| formula | space group | case | theory | remark | result |
|---|---|---|---|---|---|
| SiGeS₄ | No. 88 | - | rev-vdW-DF2 | - | hole mass (harmonic mean over directions) 0.965 m_e; shear modulus (Hill average) 18.71 GPa; Young's modulus (Hill average) 47.44 GPa; highest zone-centre vibration of the computed cell 572.6 cm⁻¹; energy of mixing from GeS2 and SiS2 in the P42/nmc structure -3.526 meV/atom; Poisson's ratio (Hill average) 0.268 |
| Zn₄HgTe₅ | No. 119 | - | PET-MAD-S 1.6+D3(BJ) (machine-learned potential) | - | volume 29.2 Å³/atom |
| PdAu5In2 | Pbam | neutral Au vacancy (site 3 of 3), 32-atom cell, from the pure elements | HSE06 | doubtful: it includes the strain energy of another functional's geometry | formation energy 0.36 eV |
| Mo₇W₅ | No. 10 | - | r2SCAN+SOC | - | density of states within about 0.4 eV of the Fermi level 0.520 states/eV per atom |
| CoCr₂ | No. 139 | (110) surface plane, film thickness 8.5 Å | optB88-vdW | - | work function 4.42 eV |
| Sc₂YO₄ | No. 63 | substitutional N on the O site (next to 2 Sc and 2 Y), on 1 of 24 sublattice sites | SOGGA | - | density of states within about 0.4 eV of the Fermi level 0.180 states/eV per atom |
| La2PdCu3As4 | P-4m2 | Y substituting for La, 1 in 8 | PBEsol | - | density of states within about 0.4 eV of the Fermi level 0.286 states/eV per atom |
| NiPt₃Co₂ | No. 164 | - | PBEsol+DMFT | - | largest lasting moment of a d shell in the paramagnet 1.593 μB; largest instantaneous moment of a d shell 1.914 μB; mass enhancement of the quasiparticles 3.453 |
| AuMgSr₂ | No. 123 | (110) surface plane, film thickness 16.1 Å | r2SCAN | - | density of states within about 0.2 eV of the Fermi level 0.773 states/eV per atom |
| Th₂S₂SeH₂ | - | isolated sheet | PBEsol | - | electron affinity 4.57 eV |
| Al₄GaInAs₆ | No. 8 | neutral vacancy on the As sublattice (site 6 of 6), pure-element reservoirs, 36-atom supercell | PBEsol | - | formation energy 2.93 eV |
| AlB2-type Ga₂Ba | No. 191 | neutral vacancy on the Ba sublattice, Ba-rich environment, 24 atoms per supercell | PET-MAD-S 1.6 (machine-learned potential) | - | formation energy 3.18 eV |
| GaAg₂Ca₄ | No. 166 | (101̄1) surface plane, film thickness 13.1 Å | HSE06 | - | calculated band gap 0.00 eV |
| SnPtSc | No. 186 | (112̄0) surface plane, film thickness 9.0 Å | rev-vdW-DF2 | - | density of states within about 0.2 eV of the Fermi level 0.725 states/eV per atom |
| Pd₂MgCa₂ | No. 71 | (010) surface plane, film thickness 11.7 Å | SevenNet-0 (machine-learned potential) | - | surface energy 0.85 J/m2 |
| Tl₃Cs₂Br₅ | No. 12 | substitutional Pb on the Tl site (6-fold site), on 1 of 9 sublattice sites | AM05 | - | substitution energy 1.74 eV |
| Mo₃ZrS₅Te₃ | No. 156 | substitutional As on the S site (site 4 of 5), on 1 of 20 sublattice sites | HSE06+D3(BJ) | doubtful | net spin moment of the cell 1.295 μB |
| TaNbFe2B2 | Amm2 | - | HSE06 | - | density of states within about 0.4 eV of the Fermi level 0.233 states/eV per atom; spin polarisation near the Fermi level -18.82 %; largest spin moment on one atom 2.945 μB |
| CdLa₂As₄ | No. 115 | - | r2SCAN | - | density of states within about 0.4 eV of the Fermi level 0.215 states/eV per atom |
| B2 RuV | - | (110) surface plane, film thickness 8.4 Å | r2SCAN | - | mean distance to the nearest neighbour 2.511 Å; distance between the film's outermost nuclei 6.476 Å; shortest distance between two atoms 2.431 Å |
| Mn₃TaTi₂ | No. 123 | (110) surface plane, film thickness 8.4 Å | PBEsol | - | work function 4.75 eV |
| La₄Te₂SeS | No. 10 | substitutional I on the Se site, on 1 of 4 sublattice sites | optB88-vdW | doubtful: the average over energy may be far from the value at the Fermi level itself, and can even change the other way | density of states within about 0.4 eV of the Fermi level 0.491 states/eV per atom |
| Pd₃Mo | No. 139 | (100) surface plane, film thickness 3.8 Å | PBEsol | - | calculated band gap 0.00 eV |
| AuNi | - | thin (001)-oriented layer, thickness ≈ 14 Å, Pd substituted for the outermost Au | PBEsol+SOC | - | density of states within about 0.2 eV of the Fermi level 1.096 states/eV per atom; largest spin moment on one atom 0.717 μB; largest orbital moment on one atom, in size 0.074 μB |